Calculated properties

compound & space group & case & theory & net p spin on the atom (in its PAW sphere) [electrons] \\
\hline
B1 magnesium oxide & - & oxygen divacancy (Vac$_{O}$–Vac$_{O}$), charge +1, spin 1/2, about D2h symmetry, nucleus: O with 6 Mg at 2.09 to 2.12 Å, 3.7 Å from the atom with the most spin, mean of 4 alike & HSE06 & 0.003 \\
alpha-quartz SiO2 & P3221 & Sn on Si's site next to interstitial H, charge 0, spin 1/2, about C1 symmetry, nucleus: O with 1 Si at 1.60 Å and 1 Sn at 2.01 Å, 2.01 Å from the atom with the most spin & HSE06 & 0.108 \\